Calculated properties

Within GGA-PBEsol, Nb$_4$CN$_3$ (P$\bar{3}$m1) (ε$_{biax}$ = -0.8% in the (11$\bar{2}$0) plane) is found to have a density of states within about 0.2 eV of the Fermi energy of 0.297 states/eV per atom, an E$_{strained}$ − E$_{unstrained}$ of 3.136 meV per atom and a mean biaxial stress (tension positive) of -5.721 GPa. Within PBE+D3(BJ), GaBNAs (P$\bar{6}$m2) is found to have an E$_{form}$ of 0.2 eV/atom.